Task: estimate the DFT (r2SCAN) result for the fcc Cu Σ19(331)[1-10] STGB containing a solute In atom (areal solute density 1/1.11 nm⁻²) (remark: this method missed its lab check).
Answer: minimum segregation energy over all sites, relative to a substitutional site in bulk Cu (negative if bound) -0.47 eV